Formula, Space group, Theory, Remark, Mixing enthalpy with respect to R3 Na₂TlBiI₆ and R3 Na₂TlBiBr₆ [meV atom⁻¹]
BiBr₃I₃Na₂Tl, No. 1, HSE, doubtful: it includes the strain energy of another functional's geometry, 11.21